First-principles data

Mg3ZnSe4 (magnesium zinc selenide) (P-43m) by r2SCAN + SOC => SOC-induced split-off energy of the valence band 0.37 eV, valence-band spin-splitting energy 0.00 meV, conduction-band spin splitting 0.00 meV
LaYS2F2 (P4mm) by r2SCAN + SOC => SOC-induced split-off energy of the valence band 0.15 eV, valence-band spin-splitting energy 0.00 meV, conduction-band spin splitting 0.00 meV
Sr4Al6O12Se (I-43m) by r2SCAN + SOC => SOC-induced split-off energy of the valence band 0.26 eV, valence-band spin-splitting energy 0.00 meV, conduction-band spin splitting 0.00 meV
CsAg3HfS4 (cesium silver hafnium sulfide) (P-43m) by r2SCAN + SOC => SOC-induced split-off energy of the valence band 0.072 eV, valence-band spin-splitting energy 0.00 meV, conduction-band spin splitting 0.00 meV
copper cadmium germanium sulfide (I-42m) by r2SCAN + SOC => SOC-induced split-off energy of the valence band 0.053 eV, valence-band spin-splitting energy 0.00 meV, conduction-band spin splitting 0.00 meV, spin-splitting parameter α of the conduction band 0.08 eV Å
cubic SrZrO3 (Pm-3m) by r2SCAN + SOC => SOC-induced split-off energy of the valence band 0.018 eV, valence-band spin-splitting energy 0.00 meV, k-linear spin-splitting coefficient of the valence band 0.00 eV Å, Δ_SO (conduction band) 0.075 eV, conduction-band spin splitting 0.00 meV
scandium(III) selenide (R-3c) by r2SCAN + SOC => SOC-induced split-off energy of the valence band 0.42 eV, valence-band spin-splitting energy 0.00 meV, k-linear spin-splitting coefficient of the valence band 0.00 eV Å, conduction-band spin splitting 0.00 meV, spin-splitting parameter α of the conduction band 0.00 eV Å
Tl2ZnSe4 (thallium zinc selenide) (I-4) by r2SCAN + SOC => SOC-induced split-off energy of the valence band 0.35 eV, valence-band spin-splitting energy 0.00 meV, k-linear spin-splitting coefficient of the valence band 0.34 eV Å, conduction-band spin splitting 0.00 meV, spin-splitting parameter α of the conduction band 0.36 eV Å
BaCd2AsP (P3m1) by r2SCAN + SOC => SOC-induced split-off energy of the valence band 0.19 eV, valence-band spin-splitting energy 0.00 meV, conduction-band spin splitting 0.00 meV
NaSbF6 (Fm-3m) by r2SCAN + SOC => SOC-induced split-off energy of the valence band 0.033 eV, valence-band spin-splitting energy 0.00 meV, k-linear spin-splitting coefficient of the valence band 0.00 eV Å, conduction-band spin splitting 0.00 meV, spin-splitting parameter α of the conduction band 0.00 eV Å
TaRhGe (tantalum rhodium germanide) (F-43m) by r2SCAN + SOC => SOC-induced split-off energy of the valence band 0.057 eV, valence-band spin-splitting energy 170 meV, conduction-band spin splitting 0.00 meV, spin-splitting parameter α of the conduction band 0.07 eV Å
Zn2SnGeAs4 (I-4) by r2SCAN + SOC => SOC-induced split-off energy of the valence band 0.31 eV, valence-band spin-splitting energy 0.00 meV, conduction-band spin splitting 0.00 meV, spin-splitting parameter α of the conduction band 0.11 eV Å
zinc nitrate (Pa-3) by r2SCAN + SOC => SOC-induced split-off energy of the valence band 0.003 eV, valence-band spin-splitting energy 0.00 meV, k-linear spin-splitting coefficient of the valence band 0.00 eV Å, conduction-band spin splitting 0.00 meV, spin-splitting parameter α of the conduction band 0.00 eV Å
HgBeSe2 (mercury beryllium selenide) (Pna2_1) by r2SCAN + SOC => SOC-induced split-off energy of the valence band 0.35 eV, valence-band spin-splitting energy 0.00 meV, k-linear spin-splitting coefficient of the valence band 0.06 eV Å, conduction-band spin splitting 0.00 meV, spin-splitting parameter α of the conduction band 0.06 eV Å
gamma-copper(I) chloride by r2SCAN + SOC => SOC-induced split-off energy of the valence band 0.094 eV, valence-band spin-splitting energy 0.00 meV, conduction-band spin splitting 0.00 meV
Sr2GaVO6 (strontium gallium vanadium oxide) (Fm-3m) by r2SCAN + SOC => SOC-induced split-off energy of the valence band 0.019 eV, valence-band spin-splitting energy 0.00 meV, k-linear spin-splitting coefficient of the valence band 0.00 eV Å, conduction-band spin splitting 0.00 meV, spin-splitting parameter α of the conduction band 0.00 eV Å
ZnSc2S4 (Pnma) by r2SCAN + SOC => SOC-induced split-off energy of the valence band 0.088 eV, valence-band spin-splitting energy 0.00 meV, k-linear spin-splitting coefficient of the valence band 0.00 eV Å, conduction-band spin splitting 0.00 meV, spin-splitting parameter α of the conduction band 0.00 eV Å
cubic copper(I) nitride by r2SCAN + SOC => SOC-induced split-off energy of the valence band 0.10 eV, valence-band spin-splitting energy 0.00 meV, k-linear spin-splitting coefficient of the valence band 0.00 eV Å, conduction-band spin splitting 0.00 meV, spin-splitting parameter α of the conduction band 0.00 eV Å
TlAg3HfS4 (thallium silver hafnium sulfide) (P-43m) by r2SCAN + SOC => SOC-induced split-off energy of the valence band 0.073 eV, valence-band spin-splitting energy 0.00 meV, conduction-band spin splitting 28 meV, spin-splitting parameter α of the conduction band 0.38 eV Å
Li2HgI4 (lithium mercury iodide) (I-42m) by r2SCAN + SOC => SOC-induced split-off energy of the valence band 0.91 eV, valence-band spin-splitting energy 0.00 meV, k-linear spin-splitting coefficient of the valence band 0.10 eV Å, conduction-band spin splitting 0.00 meV, spin-splitting parameter α of the conduction band 0.17 eV Å
Au3VTe4 (gold vanadium telluride) (P-43m) by r2SCAN + SOC => SOC-induced split-off energy of the valence band 0.25 eV, valence-band spin-splitting energy 5 meV, conduction-band spin splitting 0.00 meV
CdRhF5 (cadmium rhodium fluoride) (C2/c) by r2SCAN + SOC => SOC-induced split-off energy of the valence band 0.15 eV, valence-band spin-splitting energy 0.00 meV, k-linear spin-splitting coefficient of the valence band 0.00 eV Å, conduction-band spin splitting 0.00 meV, spin-splitting parameter α of the conduction band 0.00 eV Å
scandium(III) sulfide (R-3) by r2SCAN + SOC => SOC-induced split-off energy of the valence band 0.095 eV, valence-band spin-splitting energy 0.00 meV, k-linear spin-splitting coefficient of the valence band 0.00 eV Å, conduction-band spin splitting 0.00 meV, spin-splitting parameter α of the conduction band 0.00 eV Å
ZnBe2Te3 (zinc beryllium telluride) (Cc) by r2SCAN + SOC => SOC-induced split-off energy of the valence band 0.90 eV, valence-band spin-splitting energy 1 meV, k-linear spin-splitting coefficient of the valence band 0.05 eV Å, conduction-band spin splitting 1 meV